{"formula": "CV2", "sg": "P-3m1, no. 164", "case": "Bi_V, 1/18 substitution", "xc": "r2SCAN", "lattice parameter along the a axis [Å]": 2.901, "length of lattice vector c [Å]": 4.609, "doped-site bond distance d_avg, averaged over the 3 nearest neighbours [Å]": 2.381, "ΔV_atom/V_atom [%]": 4.153}
{"formula": "YAlO3", "sg": "Pnma, no. 62", "case": "H_O (5-fold site), 8.33% H-doped", "xc": "r2SCAN", "total magnetic moment per cell [Bohr magnetons]": 1, "maximum local spin moment [Bohr magnetons]": 0.120}
{"formula": "Sc8C4S2TeSe", "sg": "Imm2, no. 44", "xc": "LDA", "DOS near EF (about ±0.4 eV) [states/eV per atom]": 0.168}
{"formula": "Sc2SiS", "sg": "Cmcm", "case": "As substituting for Si, 1 in 8", "xc": "r2SCAN", "DOS near EF (about ±0.4 eV) [states/eV per atom]": 0.473}
{"formula": "Ag2CdGeS4", "sg": "Pna21, no. 33", "case": "Pb_Ge, 1/4 substitution", "xc": "r2SCAN", "ΔE_sub [eV]": 1.1}
{"formula": "Li2CdSiS4", "sg": "I-4, no. 82", "case": "(100)-oriented surface, 5.6 Å thick", "xc": "PBEsol", "ionization potential (IP) [eV]": 5.5}
{"formula": "AuAg2Sn", "sg": "P4/mmm, no. 123", "case": "Au_Ag[0], cell size N_atoms = 32", "xc": "vdW-DF-cx", "DOS near EF (about ±0.4 eV) [states/eV per atom]": 0.306}
{"formula": "CaIn2Bi", "sg": "P4/mmm, no. 123", "case": "Ca_i[0], 32-atom supercell, referenced to the pure elements", "xc": "PBEsol", "remark": "doubtful", "formation energy E_f [eV]": 0.6}
{"formula": "Y3NbO7", "sg": "C2221, no. 20", "case": "V_Y[0] (7-fold site), 44-atom supercell, referenced to the pure elements", "xc": "r2SCAN", "formation energy E_f [eV]": 14.2}
{"formula": "γ-TiAl", "case": "Mn_Al, 1/16 substitution", "xc": "r2SCAN+rVV10", "DOS near EF (about ±0.4 eV) [states/eV per atom]": 0.784}
{"formula": "β-Nb2C", "sg": "P-31m, no. 162", "case": "N_C (site 2 of 2), 1/9 substitution", "xc": "PBEsol", "DOS near EF (about ±0.4 eV) [states/eV per atom]": 0.452}
{"formula": "Cs2Rb2Ag2PAs", "sg": "Pm, no. 6", "xc": "PBEsol", "hole effective mass mh* harmonically averaged over directions [m_e]": 1.310, "ΔH_mix relative to Cs4Ag2PAs (Amm2) and Rb4Ag2PAs (Amm2) [meV atom⁻¹]": 2.235}
{"formula": "Zr2InN", "sg": "P63/mmc", "case": "F substituting for N, 1 in 8", "xc": "r2SCAN+SOC", "DOS near EF (about ±0.4 eV) [states/eV per atom]": 0.425}
{"formula": "La3FeC3", "sg": "Cmcm, no. 63", "case": "(110)-oriented surface, 13.4 Å thick", "xc": "HSE06", "magnetic moment per atom [μB/atom]": 0.2}
{"formula": "Y2RuIn3", "sg": "P63/mmc, no. 194", "case": "Ru_i[0], cell size N_atoms = 36", "xc": "WC", "DOS near EF (about ±0.4 eV) [states/eV per atom]": 0.610}
{"formula": "CaPd2O4", "sg": "I41/a, no. 88", "case": "Ca_Pd[0], 28-atom supercell, referenced to the pure elements", "xc": "AM05", "remark": "doubtful: it includes the strain energy of another functional's geometry", "formation energy E_f [eV]": -3.0}
{"formula": "HfNiSiGe", "sg": "Pm, no. 6", "xc": "HSE06", "DOS near EF (about ±0.4 eV) [states/eV per atom]": 0.209, "ΔH_mix relative to HfNiSi2 (Cmcm) and HfNiGe2 (Cmcm) [meV atom⁻¹]": 19.77}
{"formula": "Co2Pt3Cu", "sg": "P4/mmm, no. 123", "case": "(110)-oriented surface, 7.6 Å thick", "xc": "HSE06", "computed bandgap [eV]": 0.0}
{"formula": "SiP2O7", "sg": "P21/c, no. 14", "case": "In_Si, 1/4 substitution", "xc": "HSE12s", "computed largest Eg near the Fermi energy [eV]": 6.930, "total magnetic moment per cell [Bohr magnetons]": 1, "maximum local spin moment [Bohr magnetons]": 0.163}
{"formula": "MgNi2AsO6", "sg": "R3, no. 146", "case": "Mg_i[0], 40-atom supercell, referenced to the pure elements", "xc": "r2SCAN", "formation energy E_f [eV]": -3.0}
{"formula": "Sc3RhNi2Sn3", "sg": "P-62m, no. 189", "case": "(10-10)-oriented surface, 18.8 Å thick", "xc": "r2SCAN+rVV10", "WF [eV]": 3.9}
{"formula": "Ag2Cu2TeO6", "sg": "C2/m, no. 12", "case": "(010)-oriented surface, 13.2 Å thick", "xc": "r2SCAN", "remark": "not the ground state", "maximum local spin moment [Bohr magnetons]": 0.663}
{"formula": "NbV6Mo2", "case": "(001) thin film, approximately 9 Å thick, indexed in the ordered unit cell, with Cr on the outermost V sites", "xc": "vdW-DF-cx", "DOS near EF (about ±0.2 eV) [states/eV per atom]": 1.185}
{"formula": "Ba2Cu4Zn5", "sg": "C2/m", "xc": "r2SCAN+SOC", "computed bandgap [eV]": 0.0}
{"formula": "La2FePdO6", "sg": "R-3, no. 148", "case": "(11-20)-oriented surface, 5.6 Å thick", "xc": "HISS", "remark": "not the ground state", "ionization potential (IP) [eV]": 6.6}
{"formula": "RuRh2", "sg": "P-3m1, no. 164", "case": "H_i[0], cell size N_atoms = 27", "xc": "WC", "DOS near EF (about ±0.4 eV) [states/eV per atom]": 1.091}
{"formula": "BaNiSe2O8", "sg": "R-3", "xc": "r2SCAN", "maximum local spin moment [Bohr magnetons]": 1.714}
{"formula": "Y3As2Bi", "sg": "P-3m1, no. 164", "case": "(10-10)-oriented surface, 7.2 Å thick", "xc": "PBEsol", "WF [eV]": 3.7}
{"formula": "orthorhombic Cu2GeSe3", "xc": "vdW-DF-cx", "DOS near EF (about ±0.4 eV) [states/eV per atom]": 0.192}
{"formula": "Mn4Co8Sn3Pb", "sg": "Pm-3m, no. 221", "xc": "PBEsol+DMFT", "largest screened d-shell local moment in the paramagnetic phase [Bohr magnetons]": 3.548, "largest unscreened (instantaneous) d-shell local moment [Bohr magnetons]": 3.696}
{"formula": "HfNbMn2", "sg": "P4/mmm", "case": "(110) surface, 8.7 Å film", "xc": "HSE06", "magnetic moment per atom [μB/atom]": 0.9}
{"formula": "Nb3Sb", "sg": "Pm-3n, no. 223", "case": "V_Nb[0], cell size N_atoms = 32", "xc": "optB88-vdW", "remark": "doubtful: the average over energy may be far from the value at the Fermi level itself, and can even change the other way", "DOS near EF (about ±0.4 eV) [states/eV per atom]": 0.731}